DFT results

compound, symmetry, case, method, remark, result, measured
sulphur, #55, -1% uniaxial strain along [001], DFT (LDA), -, electronic DOS in a window of about ±0.2 eV centered on the Fermi energy 0.446 states/eV per atom; avg. Fermi velocity v_F 8.239 10⁵ m/s; uniaxial stress σ (positive in tension) -2.404 GPa, -
rock salt manganese(II) sulfide, -, at 3 GPa, revPBE, not the ground state, electronic DOS in a window of about ±0.2 eV centered on the Fermi energy 0.484 states/eV per atom; avg. Fermi velocity v_F 5.434 10⁵ m/s; DOS spin polarization near E_F 2.37 %; highest spin moment of any atom 4.074 μB, "MnS (α, Fm-3m) at ambient pressure: ordered moment = 5 μB (for Mn, low temperature, neutron diffraction)"
LaAgZn, #187, +2% uniaxial strain along [11-20], RPBE, -, electronic DOS in a window of about ±0.2 eV centered on the Fermi energy 0.783 states/eV per atom; elastic strain energy 1.588 meV per atom; uniaxial stress σ (positive in tension) 1.176 GPa, -
Ac2ZnSn, Fm-3m, -, DFT (LDA), -, electronic DOS in a window of about ±0.2 eV centered on the Fermi energy 0.866 states/eV per atom; avg. Fermi velocity v_F 3.740 10⁵ m/s, -
copper(II) oxide, #131, +1% biaxial strain in the (001) plane, DFT-PBE, -, electronic DOS in a window of about ±0.2 eV centered on the Fermi energy 0.559 states/eV per atom; avg. Fermi velocity v_F 2.956 10⁵ m/s; elastic strain energy 0.731 meV per atom; avg. in-plane stress (+ = tension) 1.852 GPa, -
Nb4VC5, R-3m, at 2 GPa, DFT-PBEsol, -, electronic DOS in a window of about ±0.2 eV centered on the Fermi energy 0.420 states/eV per atom, -
Ge2Ti2Te5, #164, +1% uniaxial strain along [11-20], rev-vdW-DF2, -, electronic DOS in a window of about ±0.2 eV centered on the Fermi energy 0.759 states/eV per atom; elastic strain energy 0.461 meV per atom; uniaxial stress σ (positive in tension) 0.562 GPa, -
TiCoSi, P-62m, -, DFT-PBE, -, electronic DOS in a window of about ±0.2 eV centered on the Fermi energy 0.722 states/eV per atom, -
AgNiCu2, #166, -, DFT (LDA), -, electronic DOS in a window of about ±0.2 eV centered on the Fermi energy 0.540 states/eV per atom; avg. Fermi velocity v_F 5.408 10⁵ m/s, -
MgGe2SnTe5, #156, -1% uniaxial strain along [0001], DFT (LDA), -, electronic DOS in a window of about ±0.2 eV centered on the Fermi energy 0.582 states/eV per atom, -
ruthenium tetraboride, #58, +2.4% uniaxial strain along [100], DFT-PBEsol, -, electronic DOS in a window of about ±0.2 eV centered on the Fermi energy 0.284 states/eV per atom, -
tantalum(IV) sulfide, -, "nanosheet, +2% biaxial strain in its plane", DFT-PBE, -, electronic DOS in a window of about ±0.2 eV centered on the Fermi energy 0.571 states/eV per atom; mean in-plane stress (σ_xx + σ_yy)/2 (negative in compression) 2.127 N/m, -
ordered PtGe0.5Si0.5, #31, +1.2% shear strain between [001] and [100], DFT (LDA), -, electronic DOS in a window of about ±0.2 eV centered on the Fermi energy 0.237 states/eV per atom, -
ZrSeTe, #187, -, DFT (LDA), -, electronic DOS in a window of about ±0.2 eV centered on the Fermi energy 0.438 states/eV per atom, -
AgNi2Sn, #25, -, DFT-PBEsol, doubtful, electronic DOS in a window of about ±0.2 eV centered on the Fermi energy 0.596 states/eV per atom, -
FeRhPtAl, #47, -, r²SCAN+rVV10, -, electronic DOS in a window of about ±0.2 eV centered on the Fermi energy 0.608 states/eV per atom; avg. Fermi velocity v_F 3.325 10⁵ m/s; DOS spin polarization near E_F -72.76 %; highest spin moment of any atom 3.258 μB, -
SrHfNi4Si4, #12, -1.5% biaxial strain in the (010) plane, DFT-PBEsol, -, electronic DOS in a window of about ±0.2 eV centered on the Fermi energy 0.607 states/eV per atom; elastic strain energy 5.560 meV per atom; avg. in-plane stress (+ = tension) -4.181 GPa, -
TaNbV3Mn, #160, +1% biaxial strain in the (0001) plane, DFT-PBEsol, -, electronic DOS in a window of about ±0.2 eV centered on the Fermi energy 0.511 states/eV per atom, -
GeSiCSn, Pmm2, -, DFT-PBE, -, electronic DOS in a window of about ±0.2 eV centered on the Fermi energy 0.285 states/eV per atom; avg. Fermi velocity v_F 8.194 10⁵ m/s, -
manganese gallium nitride, #221, -, DFT-PBE, -, electronic DOS in a window of about ±0.2 eV centered on the Fermi energy 0.675 states/eV per atom; DOS spin polarization near E_F -30.26 %; highest spin moment of any atom 0.887 μB, "ordered moment = 2.34 μB (cubic, for Mn, 4.2 K)"
WVC2, #25, +1.2% shear strain between [001] and [100], DFT-r2SCAN, -, electronic DOS in a window of about ±0.2 eV centered on the Fermi energy 0.732 states/eV per atom; avg. Fermi velocity v_F 2.909 10⁵ m/s; elastic strain energy 0.761 meV per atom; shearing stress 2.062 GPa, -
CoSi, Fm-3m, -, PW91, -, electronic DOS in a window of about ±0.2 eV centered on the Fermi energy 0.706 states/eV per atom, -
bcc copper, -, -, DFT-PBEsol, -, electronic DOS in a window of about ±0.2 eV centered on the Fermi energy 0.322 states/eV per atom; avg. Fermi velocity v_F 10.57 10⁵ m/s, -
ordered W0.6Mo0.4, #69, -2.4% biaxial strain in the (100) plane, DFT (LDA), -, electronic DOS in a window of about ±0.2 eV centered on the Fermi energy 0.522 states/eV per atom, -
ordered Sn0.5Ge0.25Si0.25, #25, -0.75% uniaxial strain along [100], DFT-PBEsol, doubtful, electronic DOS in a window of about ±0.2 eV centered on the Fermi energy 0.083 states/eV per atom, -
MoTeSe, P3m1, -, WC, doubtful, electronic DOS in a window of about ±0.2 eV centered on the Fermi energy 0.320 states/eV per atom, -
RuCoSnAl, P4mm, -1% biaxial strain in the (001) plane, DFT-PBE, -, electronic DOS in a window of about ±0.2 eV centered on the Fermi energy 0.384 states/eV per atom; DOS spin polarization near E_F 9.60 %; highest spin moment of any atom 0.476 μB; elastic strain energy 2.870 meV per atom; avg. in-plane stress (+ = tension) -3.106 GPa, -
ordered Si0.5Ge0.125Sn0.375, #35, +0.8% biaxial strain in the (001) plane, DFT-PBEsol, -, electronic DOS in a window of about ±0.2 eV centered on the Fermi energy 0.035 states/eV per atom; elastic strain energy 0.974 meV per atom; avg. in-plane stress (+ = tension) 0.848 GPa, -
Laves phase RbBi2, -, -, DFT (LDA), doubtful, electronic DOS in a window of about ±0.2 eV centered on the Fermi energy 0.649 states/eV per atom, -
ordered W0.5Mo0.5, #166, at 6 GPa, LAK, -, electronic DOS in a window of about ±0.2 eV centered on the Fermi energy 0.642 states/eV per atom; avg. Fermi velocity v_F 7.353 10⁵ m/s, -
ordered In0.6Ga0.4Sb, #160, +1.5% biaxial strain in the (0001) plane, DFT (LDA), doubtful, electronic DOS in a window of about ±0.2 eV centered on the Fermi energy 0.037 states/eV per atom, -
Si4C3Ge, P-43m, -, DFT-PBE, doubtful, electronic DOS in a window of about ±0.2 eV centered on the Fermi energy 0.112 states/eV per atom, -